Calculated properties

- monoclinic ZrO2 (P21/c), C on O's site next to Sr on Zr's site, charge +1, spin 1/2, on the O site with 3 Zr at a mean 2.09 Å, about C1 symmetry, nucleus: O with 4 Zr at 2.13 to 2.28 Å, 3.09 Å from the atom with the most spin: HSE (remark: this charge is never the stable one) net p spin on the atom (in its PAW sphere) 0.019 electrons
- gas-phase conversion of WO<sub>2</sub>Cl<sub>2</sub> to WO<sub>2</sub>(SiCl<sub>3</sub>)Cl via silylation by SiHCl<sub>3</sub> with release of HCl: ωB97M-V//ωB97X-D3(BJ) Eckart tunneling factor at the highest transition state (100 °C) 1.3, Eckart tunneling factor at the highest transition state (200 °C) 1.2, Eckart tunneling factor at the highest transition state (300 °C) 1.1, Eckart tunneling factor at the highest transition state (400 °C) 1.1
- anosovite-type tritantalum pentanitride, B atom occupying a N lattice site (BN), Wyckoff position 4c, coordinated by 4 Ta at an average distance of 2.14 Å: r2SCAN with HSE06 band edges (remark: a charge may not be stable) transition level above valence band (+5/+4) 1.32 eV, transition level below conduction band (+5/+4) 0.95 eV
- SiO<sub>2</sub>(101) (α-cristobalite, 4.9 single silanols/nm²), band of the O-H stretch of hydrogen-bonded OH bonded to Si (one mode per cell) at the reacting site after the step O-HfCl3* + iPrOH → O-HfCl2(OiPr)* + HCl (earlier: HfCl4 binds at O-H and loses Cl as HCl), 1.6 nm² surface cell: rev-vdW-DF2 (remark: the product may have lower forms) mean length of the stretching bonds 0.985 Å
- amorphous In-Ga-Zn-O (In:Ga:Zn = 3:2:1), O atom (bonded to 1 In and 2 Ga; 2.73 Å from the defect) at an O vacancy holding two H (charge +2; as one H on metal and a hydroxyl; the missing O was bonded to 2 In and 2 Ga; nearest metals Ga at 1.7 Å, In at 2.3 Å, In at 2.4 Å, Ga at 2.6 Å and In at 3.5 Å): r²SCAN (remark: such values missed their lab check; a learned potential made the glass) quadrupole coupling C_Q of ¹⁷O 4.32 MHz, field-gradient asymmetry η 0.77
- fcc Cu Σ5(310)[001] symmetric tilt grain boundary with substitutional Mg, GB area per Mg atom 0.20 nm², pulled perpendicular to the GB at 0 K with Poisson contraction suppressed, GBs spaced 12 Å apart in a 40-site bicrystal of minimum transverse size 3.6 Å: r²SCAN mean lateral stress (at the highest normal stress, tension positive) 10.2 GPa, shear stress on the boundary plane (at the highest normal stress) 0.0 GPa
- zircon-type hafnium(IV) silicate, P–N defect pair (PSi–NO), charge -1, spin 1/2, about C1 symmetry, nucleus: O with 1 P at 1.55 Å and 2 Hf at 2.24 Å, 2.24 Å from the atom with the most spin: r2SCAN on HSE06 geometries (remark: this charge is never the stable one; in a test radical the isotropic part was over 25% off the all-electron value) isotropic ¹⁷O hyperfine coupling a 3.04 MHz, axial ¹⁷O hyperfine coupling b (A∥ = a + 2b) -0.44 MHz
- transition state of fluorine in-diffusion at the Ni–Si-terminated NiSi(010) surface, axes b < a < c, the most weakly bound atom of an adsorbed layer of 5.2 F atoms/nm² (3 per cell), with the others left on the surface, between its most stable site on the surface and that up to 2.15 Å deep: rev-vdW-DF2 (remark: rough, as the saddle is mainly a motion of other atoms; the saddle leads to a state with a displaced host atom) vibrational frequency of F in the fixed host (lower of two modes across the path) 149 cm⁻¹, vibrational frequency of F in the fixed host (higher of two modes across the path) 453 cm⁻¹
- gaseous GaCl2(NH2), name: amidodichlorogallium: binary-encounter-Bethe (BEB) theory on G0W0 levels//ωB97X-D3(BJ) (remark: not checked against measurements) total electron-impact ionization cross section at 100 eV 11.5 Å², total electron-impact ionization cross section at 200 eV 9.36 Å², total electron-impact ionization cross section at 500 eV 5.74 Å², total electron-impact ionization cross section at 1000 eV 3.58 Å²
- monoclinic gallia, vacancy–S defect pair (VGa–SO), mean bond lengths 1.84 Å to the 4 O neighbours of the Ga site and 1.87 Å to the 3 Ga neighbours of the O site, net magnetization 0 μB at charge +3 and 1 μB at charge +2: HISS (remark: it has rearranged away from the named sites; the same atoms are lower as another defect; one charge is never the lowest (negative U); from an extrapolated curve; such values missed their lab check) relaxation energy (charge +2, from the geometry of charge +3) 1.86 eV, Huang Rhys factor (charge +2, from the geometry of charge +3) 72
- decomposition of W(CH<sub>3</sub>)<sub>6</sub>* to W(CH<sub>3</sub>)<sub>5</sub>* + CH<sub>3</sub>* on t-WSi<sub>2</sub>(112) with Si termination and a precoverage of 14.5 Si/nm², supercell area of 1.24 nm²: r2SCAN+rVV10//rev-vdW-DF2 (remark: the same calculation in rev-vdW-DF2 missed its lab check on clean surfaces' barriers; an adsorbed state may be short-lived; the search may have missed a lower arrangement of the layer) activation barrier from the adsorbed reactant 0.69 eV
- amorphous In-Ga oxide (In:Ga = 1:2), O atom (neighbours Ga at 1.83 Å (which has 4 O), Ga at 1.89 Å (4 O), Ga at 1.99 Å (5 O); 2.67 Å from the defect) at interstitial H (charge -1; as H on metal; nearest metals In at 1.8 Å, Ga at 1.9 Å, Ga at 2.6 Å, In at 2.7 Å and Ga at 3.2 Å): LAK ΔSCF on r2SCAN geometries (remark: not checked against measurements; a learned potential made the glass; usually not the lowest form at this charge; without the cell's charged background, about 0.2 eV higher per unit of positive charge) core-level O 1s binding-energy shift (relative to its element's mean in the defect-free film) 0.47 eV
- pristine Ir(111), surface Ir atom (bonded to 9 Ir, and to O of the adsorbate; 0.1 Å above the adsorbate-free surface's top heavy atom; one of 3 alike) beside intact adsorbed Ti(OMe)4, at a coverage of 0.98/nm²: r2SCAN ΔSCF on r2SCAN+rVV10 geometries (remark: its lab check passed, but had no case like this) core-level Ir 4f7/2 binding energy (from the Fermi level, calibrated to one measured line) 60.70 eV, core-level Ir 4f7/2 binding-energy shift (relative to the substrate's own line) -0.11 eV, initial-state part of the Ir 4f7/2 shift (relative to the substrate's own line) -0.14 eV, final-state (screening) part of the Ir 4f7/2 shift (relative to the substrate's own line) 0.03 eV
- amorphous ternary oxide containing indium and zinc in a mole ratio of 1 to 5, H atom (neighbours Zn at 1.71 Å (which has 3 O), Zn at 1.73 Å (4 O); nearest O at 2.61 and 2.62 Å) at an O vacancy with one H 2.1 Å away (charge 0; as H on metal; the missing O was bonded to 4 Zn; the metals nearest to the vacant site are Zn at 1.9 Å, Zn at 2.0 Å, Zn at 2.1 Å, Zn at 2.4 Å and Zn at 2.7 Å): r²SCAN (remark: not checked against measurements; a learned potential made the glass; it may ionize in a larger cell; this form is never the stable one in HSE06) isotropic ¹H hyperfine coupling 51.8 MHz, principal ¹H hyperfine value (smallest in size) 50.4 MHz, principal ¹H hyperfine value (middle in size) 50.5 MHz, principal ¹H hyperfine value (largest in size) 54.6 MHz
- gaseous GaMe3(OH2), name: aquatrimethylgallium: binary-encounter-Bethe (BEB) theory on G0W0 levels//ωB97X-D3(BJ) (remark: not checked against measurements) electron energy at the peak of the ionization cross section 74 eV
- single-layer WS<sub>2</sub>, one impact of a neutral 15 eV Ar atom, incidence 0° from the normal, target 0.1 Å from the outermost atom, S, straight path 0.10 Å from S at the top and 1.73 Å from W located 1.6 Å below the top, T<sub>slab</sub> = 0 K, depth counted down from the host's highest atom, negative above: r2SCAN molecular dynamics (remark: one trajectory, not a mean) distance from the projectile to its nearest atom (at 1.3 fs) 3.74 Å, distance from the projectile to its nearest atom (at 8.9 fs) 3.09 Å, distance from the projectile to its nearest atom (at 16.7 fs) 2.46 Å, distance from the projectile to its nearest atom (at 25.1 fs) 1.91 Å, distance from the projectile to its nearest atom (at 29.4 fs) 1.80 Å, distance from the projectile to its nearest atom (at 58.5 fs) 2.49 Å